Computed values

Crystal, System, Functional, Remark, Result
bare Ge(001)-2×1 surface, "reaction Si3H8(g) → Si3H7* + H* (dissociative adsorption) at the two atoms of one dimer (bare Ge and bare Ge), 2.56 nm² cell", rev-vdW-DF2//r2SCAN+rVV10, r2SCAN+rVV10 missed its lab check on barriers, "activation energy with respect to the adsorbed reactant 0.56 eV; TS energy vs. separated reactants -0.07 eV; reverse activation energy 1.46 eV; E_a,overall (largest energy increase from any state to a later one) 0.56 eV"
pristine Cu(100) surface, "reaction H2O → OH* + H* (dissociative adsorption), 1.01 nm² cell", rev-vdW-DF2//r2SCAN+rVV10, r2SCAN+rVV10 missed its lab check on barriers, activation energy with respect to the adsorbed reactant 0.87 eV; TS energy vs. separated reactants 0.53 eV; reverse activation energy 0.81 eV
bare Rh(111), "reaction Cl* + AlMe2* → AlMe2Cl (ligand's removal by a reducing agent's fragment; following AlMe2Cl → AlMe2* + Cl*; the grafted Al is bonded to three Rh of the surface), 0.99 nm² cell", rev-vdW-DF2//r2SCAN+rVV10, not checked against measurements; its electronic state is in doubt; r2SCAN+rVV10's magnetism here may be an artefact, "forward reaction barrier, E_a,fwd 0.26 eV; backward barrier from the adsorbed products 0.12 eV; overall activation energy, largest rise from any state to a later one, with desorption included 2.20 eV"
bare α-quartz SiO₂(0001) closed by siloxane bridges, "etch step (*O)3SiF + HF(g) + HF(g) → (*O)2SiF2 + *OH + HF(g) (HF breaking the Si-O back bond, with a second HF as the proton's relay; once the site has reacted with 1 HF), 1.44 nm² cell", HSE06-D3(BJ)//r2SCAN+rVV10, r2SCAN+rVV10 missed its lab check on barriers, reaction barrier measured from the adsorbed initial state 0.88 eV; E_TS (relative to separated reactants) 0.23 eV; backward barrier from the surface-bound products 0.26 eV
anatase TiO₂(001) ALD starting surface with 4.7 terminal hydroxyls (OH) per nm², "reaction O-TiI3* + H2O → O-TiI2(OH)* + HI (co-reactant's ligand exchange; following O-H* + TiI4 → O-TiI3* + HI; the grafted Ti is bonded to one O and one OH of the surface), 1.28 nm² cell", HSE06-D3(BJ)//r2SCAN+rVV10, r2SCAN+rVV10 missed its lab check on barriers; a higher saddle may lie on the way; the barrier may be largely the molecule's release from another site; the saddle covers only part of the step, "activation energy with respect to the adsorbed reactant 0.99 eV; TS energy vs. separated reactants 0.04 eV; ΔE‡_rev (referenced to an intermediate) 0.56 eV; overall activation energy, largest rise from any state to a later one, with desorption included 1.06 eV"
H-Si(110) surface with each top Si atom singly terminated, "etch step (*Si)(*SiH)2Si• + CH3F(g) → (*Si)(*SiH)2SiF + CH3(g) (the dangling bond taking F from CH3F), 1.25 nm² cell", r2SCAN+rVV10, this method missed its lab check on barriers; semilocal DFT tends to lower or remove radicals' barriers, "reaction barrier measured from the adsorbed initial state 0.76 eV; E_TS (relative to separated reactants) 0.58 eV; backward barrier from the surface-bound products 1.72 eV; overall activation energy (maximum energy rise from any state to any later state, desorption included) 0.76 eV"
otherwise uncovered (110) surface of GaAs, "reaction C2H5* + H* → C2H6(g) (recombinative desorption) at two bonded surface atoms (Ga-C2H5 and As-H), 1.35 nm² cell", r2SCAN+rVV10, this method missed its lab check on barriers; a higher saddle may lie on the way, "forward reaction barrier, E_a,fwd 1.47 eV; backward barrier from the adsorbed products 1.86 eV"
hydroxylated monoclinic HfO₂ (1̄11) with terminal and bridging OH densities of 2.3 and 2.3 nm⁻² respectively, "reaction O-H* + GeCl4 → O-GeCl3* + HCl (first ligand exchange), 1.31 nm² cell", HSE06-D3(BJ)//r2SCAN+rVV10, r2SCAN+rVV10 missed its lab check on barriers; other bonds change too; the saddle may be that of another motion, activation energy from an intermediate 1.22 eV; energy of the transition state with respect to the infinitely separated reactants -1.02 eV; barrier for the reverse step from an intermediate 0.79 eV
hydroxylated α-phase Al₂O₃(0001) at 15.3 bridging OH per nm², "reaction O-H* + TiCp(NMe2)3 → O-Ti(C5H5)(NMe2)2* + HNMe2 (first ligand exchange), 1.37 nm² cell", rev-vdW-DF2//r2SCAN+rVV10, r2SCAN+rVV10 missed its lab check on barriers; a lower path may exist, ΔE‡ relative to the adsorbed reactants 1.46 eV; energy of the transition state with respect to the infinitely separated reactants 0.57 eV; backward activation energy from the adsorbed product complex 0.11 eV
β-Si₃N₄(0001) with 6.0 × 10¹⁴ Cl/cm² and 6.0 × 10¹⁴ NH/cm², "etch step (*N)2(*NH)SiCl + H2O(g) → (*N)(*NH)SiCl(OH) + *NH (H2O breaking the Si-N back bond (to *N)), 1.50 nm² cell", rev-vdW-DF2//r2SCAN+rVV10, r2SCAN+rVV10 missed its lab check on barriers, reaction barrier measured from the adsorbed initial state 2.15 eV; E_TS (relative to separated reactants) 2.00 eV; reverse activation energy 1.49 eV
"AlN(101̄0), outermost Al atoms each bonded to one NH₂, outermost N atoms each bonded to one H", "reaction N-H* + AlBr3 → N-AlBr2* + HBr (first ligand exchange), 0.93 nm² cell", ωB97M-V//r2SCAN+rVV10, r2SCAN+rVV10 missed its lab check on barriers, ΔE‡ (largest minimum-to-saddle-point energy rise) 0.61 eV; reverse barrier (largest rise from a minimum to a saddle) 0.66 eV
bare (101̄0)-oriented GaN substrate, "etch step PF3(g) → F (on 1 Ga) + PF2 (on 1 Ga and 1 N), with the surface's Ga-N formed, and Ga-N parted (PF3 breaking its P-F bond), 0.99 nm² cell", RPBE//r2SCAN+rVV10, not checked against measurements; the path starts from an adduct; the saddle covers only a later part of the step, reaction barrier measured from the adsorbed initial state 0.11 eV; E_TS (relative to separated reactants) 0.31 eV; overall activation barrier ΔE‡ (largest uphill difference between any state and a subsequent one) 0.31 eV